Calculated properties

crystal; symmetry; theory; remark; energy relative to the composition-weighted average of Au8Ga2Sb and Ag8Ga2Sb in their C2/m forms [meV atom⁻¹]
Ag4Au4Ga2Sb; C2/m; DFT-LDA; doubtful: the cell and its end members may not have kept one structure; -28.81